Calculated properties

We ran r²SCAN on the (111) surface of cubic Cu1 Pt2 S4 (Fd-3m) and found that its E_vac − E_F is 4.96 eV.
When Cd in Ag at 750 °C and −1.5 GPa is calculated with PBEsol barriers and modes in the five-frequency model (remark: positive pressure is hydrostatic tension), the solute diffusion coefficient as log₁₀ D (D in cm²/s) is -10.95.
When orthorhombic ordered TmNi2In0.5Ga0.5 (Pmm2) is calculated with PBEsol, the average volume per atom is 16.0 Å3/atom.
When the (001) surface of tetragonal Cu2 O2 Sr1 (I4_1/amd) (alternative termination) is calculated with r²SCAN+rVV10 (remark: may be polar), the E_surf is 1.53 J/m^2.
When CrB-type yttrium monosilicide (Cmcm) is calculated with PBE, the net spin moment is 0.00 μB per atom.
When orthorhombic Ba1 Bi1 F6 Tl1 (Cmcm) is calculated with r²SCAN, the theoretical band gap is 4.27 eV.
When the (001) surface of LaY (P4/nmm) is calculated with PBE, the E_surf is 0.75 J/m^2.
When the (110) surface of tetragonal sodium tetrathiostannate (Na4SnS4) (P-42_1c) is calculated with r²SCAN+rVV10, the depth of the valence band maximum below the vacuum level in semilocal DFT is 5.01 eV and the electron affinity at the semilocal level is 2.40 eV.
When the (11-20) surface of Ba2CaPd2 (R-3) is calculated with r²SCAN, the E_vac − E_F is 2.17 eV.
When tetragonal Ga1 Na1 Pd1 (P4/nmm) is calculated with r²SCAN+rVV10, the average volume per atom is 19.9 Å3/atom.
We ran r²SCAN on monoclinic B2 O6 Pb3 (C2/m) and found that its electron band mass is 0.62 m_0.
When a 10-µm-thick wurtzite GaN drift layer doped at 7×10¹⁵ cm⁻³ is calculated with PBE bands corrected to HSE06 with PBE electron-phonon scattering, in energy-diffusion and device equations, the reverse breakdown voltage is 1320 V.
When monoclinic rubidium germanium bromide (RbGeBr3) (Cc) is calculated with r²SCAN+rVV10, the energy relative to competing phases is 11 meV/atom.
We ran PBE on the (110) surface of cubic Ag2 Ca1 Sc1 (Fm-3m) and found that its E_vac − E_F is 3.11 eV.
When TiC/HfO2/SiO2 (t_HfO2 = 1.8 nm, t_SiO2 = 0.7 nm, O plane with 3 N, contact plane with 4 Hf) is calculated with our DFT code (r²SCAN), the Vth is -0.659 V, the log10 of the gate leakage current density is 0.203 A/cm², the sheet carrier concentration in the channel is 22.7 10¹²/cm² and the effective work function is 3.55 eV.
We ran r²SCAN on orthorhombic Al8 Ba2 H1 La2 (Pmm2) (spin polarization neglected) and found that its average volume per atom is 26.2 Å3/atom.
We ran r²SCAN+rVV10 on rutile-type silica and found that its net spin moment is 0.00 μB per atom.
When Sm5AgS8 (I-4) is calculated with r²SCAN, the average volume per atom is 21.8 Å3/atom.
When tetragonal Be1 Te2 Zn1 (P-4m2) is calculated with r²SCAN+rVV10, the volumetric mass density is 5.43 g cm⁻³, the energy relative to competing phases is 18 meV/atom and the cohesive energy E_c is 3.12 eV per atom.
We ran PBE on tetragonal thorium tetraboride (ThB4) (P4/mbm) and found that its net spin moment is 0.00 μB per atom.
When the NbC-gated stack (high-k: 2.8 nm HfO2, IL: 0.6 nm SiO2) with 1 N in the O plane is calculated with Tsu-Esaki tunnelling with the PBEsol/HSE06 barrier and PBEsol band mass, the log10 of the gate leakage current density is -4.27 A/cm².
When NdMnSbO (P4/nmm) is calculated with r²SCAN, the formation energy per atom is -1.94 eV per atom.
When NaBiGe2Cl14 (P-31c) is calculated with vdW-DF-cx, the formation energy per atom is -1.02 eV per atom.
We ran VASP (r²SCAN) on silicon doped with aluminum to 1×10¹⁵ cm⁻³ under a strain of +0.33% (remark: the next with an even envelope) and found that its spacing to the next energy level is 24.4 meV.
We ran r²SCAN on the (11-20) surface of LaAl2Si2 (P-3m1) and found that its E_vac − E_F is 3.72 eV.
We ran G₀W₀@r²SCAN on tetragonal lead tetrafluoride (PbF4) (I4/mmm) and found that its theoretical E_g^G₀W₀ is 4.77 eV.
When interstitial O in Cs3GdO3 (P-1) is calculated with r²SCAN, the O binding energy (one added atom) is 0.82 eV, the volume change on inserting one O atom is 7.6 Å³ and the total magnetic moment of the cell with one extra O atom relative to the pristine cell is 0.00 μ_B.
We ran PBE on the (100) surface of cubic Be1 Pt1 (Pm-3m) and found that its E_vac − E_F is 4.54 eV.
When tetragonal dysprosium niobate (DyNbO4) (I4_1/a) is calculated with r²SCAN, the equilibrium crystal shape (ECS) elongation is 1, the Wulff shape flatness is 1.23, the percentage area of the main crystallographic form in the equilibrium habit is 32 %, the area-averaged γ of the equilibrium crystal shape (ECS) is 1.21 J/m^2, the formation energy at a particle size of 5 nm is -3.366 eV per atom and the particle sphericity from the Wulff construction is 0.95.
When the (010) surface of orthorhombic Cl1 Ga1 Te1 (Pnnm) (against: Si) is calculated with r²SCAN+rVV10, the depth of the valence band maximum below the vacuum level in semilocal DFT is 6.77 eV and the electron affinity at the semilocal level is 4.24 eV.
When Ge in Si(001) at +1.5% strain under Br at Δμ = −0.96 eV is calculated with r²SCAN, the chemical potential for surface clearing is -1.10 eV, the distance to the nearest phase transition is 0.12 eV and the energy of segregation is -0.0525 eV.
When Sr2OsH6 (Fm-3m) is calculated with HSE06, the theoretical minimum direct band gap is 3.73 eV.